Simulation summary

Task: estimate the PBEsol+DMFT at 600 K with a fixed double counting, paramagnetic result for Fe3NiAs4 (Pm).
Answer: paramagnet's gap by DMFT 0.0 eV, mass enhancement by DMFT 1.89, electronic heat capacity coefficient γ by DMFT, per formula unit 44.1 mJ/(mol K²), instantaneous local moment by DMFT 1.855 μB and lasting local moment by DMFT 0.74 μB

Task: estimate the PBEsol+DMFT at 600 K with a fixed double counting, paramagnetic result for Ga$_2$Fe$_6$B (#225) (double counting: fixed, bands: pbesol, kelvin: 600).
Answer: paramagnet's gap by DMFT 0.0 eV, mass enhancement by DMFT 3.34, electronic heat capacity coefficient γ by DMFT, per formula unit 237.0 mJ/(mol K²), paramagnet's largest lasting local moment along one axis by DMFT 1.41 μB and largest instantaneous local moment along one axis by DMFT 2.16 μB

Task: estimate the r2SCAN+DMFT at 600 K with a fixed double counting, paramagnetic result for Bi$_2$BeTi$_4$ (#140).
Answer: paramagnet's gap by DMFT 0.0 eV, mass enhancement by DMFT 1.46, electronic heat capacity coefficient γ by DMFT, per formula unit 34.4 mJ/(mol K²), largest instantaneous local moment along one axis by DMFT 1.69 μB and paramagnet's largest lasting local moment along one axis by DMFT 0.42 μB

Task: estimate the PBEsol+DMFT at 600 K with a fixed double counting, paramagnetic result for W$_7$Ti (#229).
Answer: paramagnet's gap by DMFT 0.0 eV, mass enhancement by DMFT 1.01, electronic heat capacity coefficient γ by DMFT, per formula unit 6.1 mJ/(mol K²), largest instantaneous local moment along one axis by DMFT 1.58 μB and paramagnet's largest lasting local moment along one axis by DMFT 0.03 μB

Q: What does r2SCAN+DMFT at 600 K with a fixed double counting, paramagnetic give for NiSbAs (#31)?
A: The paramagnet's gap by DMFT is 0.0 eV, the mass enhancement by DMFT is 1.11, the electronic heat capacity coefficient γ by DMFT, per formula unit is 3.5 mJ/(mol K²), the largest instantaneous local moment along one axis by DMFT is 1.01 μB and the paramagnet's largest lasting local moment along one axis by DMFT is 0.05 μB.

Q: What does r2SCAN+DMFT at 600 K with a fixed double counting, paramagnetic give for Ni$_4$GdB (#191)?
A: The paramagnet's gap by DMFT is 0.0 eV, the mass enhancement by DMFT is 1.26, the electronic heat capacity coefficient γ by DMFT, per formula unit is 5.1 mJ/(mol K²), the largest instantaneous local moment along one axis by DMFT is 1.01 μB and the paramagnet's largest lasting local moment along one axis by DMFT is 0.07 μB.

Task: estimate the PBEsol+DMFT at 600 K with a fixed double counting, paramagnetic result for Co$_3$Mn (#225) (double counting: fixed, bands: pbesol, kelvin: 600).
Answer: paramagnet's gap by DMFT 0.0 eV, paramagnet's largest lasting local moment along one axis by DMFT 3.21 μB and largest instantaneous local moment along one axis by DMFT 3.46 μB

Q: What does PBEsol+DMFT at 600 K with a fixed double counting, paramagnetic give for PdCo$_2$Ta (#166) (double counting: fixed, kelvin: 600)?
A: The paramagnet's gap by DMFT is 0.0 eV, the mass enhancement by DMFT is 1.61, the electronic heat capacity coefficient γ by DMFT, per formula unit is 16.5 mJ/(mol K²), the paramagnet's largest lasting local moment along one axis by DMFT is 0.30 μB and the largest instantaneous local moment along one axis by DMFT is 1.47 μB.

Q: What does r2SCAN+DMFT at 600 K with J = 1 eV and a fixed double counting, paramagnetic give for mu-Fe$_7$Mo$_6$ (j: 1.0, double counting: fixed, kelvin: 600)?
A: The paramagnet's gap by DMFT is 0.0 eV, the paramagnet's largest lasting local moment along one axis by DMFT is 1.26 μB and the largest instantaneous local moment along one axis by DMFT is 2.22 μB.

Q: What does PBEsol+DMFT at 600 K with a fixed double counting, paramagnetic give for Sc3Fe7B2 (R-3m)?
A: The paramagnet's gap by DMFT is 0.0 eV, the mass enhancement by DMFT is 2.32, the electronic heat capacity coefficient γ by DMFT, per formula unit is 129.3 mJ/(mol K²), the largest instantaneous local moment along one axis by DMFT is 2.09 μB and the paramagnet's largest lasting local moment along one axis by DMFT is 1.09 μB.

Q: What does r2SCAN+DMFT at 600 K with a fixed double counting, paramagnetic give for CaCo2GeN (Cmcm)?
A: The paramagnet's gap by DMFT is 0.0 eV, the mass enhancement by DMFT is 1.36, the electronic heat capacity coefficient γ by DMFT, per formula unit is 6.0 mJ/(mol K²), the largest instantaneous local moment along one axis by DMFT is 1.45 μB and the paramagnet's largest lasting local moment along one axis by DMFT is 0.17 μB.

Q: What does PBEsol+DMFT at 600 K with a fixed double counting, paramagnetic give for TaRu2 (Pnma)?
A: The paramagnet's gap by DMFT is 0.0 eV, the mass enhancement by DMFT is 1.12, the electronic heat capacity coefficient γ by DMFT, per formula unit is 5.2 mJ/(mol K²), the instantaneous local moment by DMFT is 1.515 μB and the lasting local moment by DMFT is 0.09 μB.